r2SCAN+rVV10 predicts that PuAgKBr6 (P-31c, #163) has an absolute value of the spin moment μS at the Pu site (SOC included) of 3.83 Bohr magnetons.

DFT (r2SCAN) gives SnFeNb6 (Pm-3, #200) an absolute value of the spin moment μS at the Fe site (SOC included) of 2.76 Bohr magnetons.

DFT (r2SCAN) predicts that OsFr2F6 (P-3m1, #164) has an absolute value of the spin moment μS at the Os site (SOC included) of 0.94 Bohr magnetons.

DFT (r2SCAN) predicts that VCo2Pt2 (Cmcm) has an absolute value of the spin moment μS at the V site (SOC included) of 1.24 Bohr magnetons, an absolute value of the spin moment μS at the Co site (SOC included) of 1.83 Bohr magnetons and a total spin magnetic moment with spin-orbit coupling of 2.23 μB per formula unit.